orthorhombic Ti₂Rh₅Al in Pbam, compare: mixture by LDA against the same mixture relaxed again -> LDA decomposition energy (compound minus competing-phase mixture) -40 meV atom⁻¹
monoclinic Bi₅Ir₂O₁₂ in C2/m, compare: mixture by LDA against the same mixture relaxed again -> LDA decomposition energy (compound minus competing-phase mixture) 34 meV atom⁻¹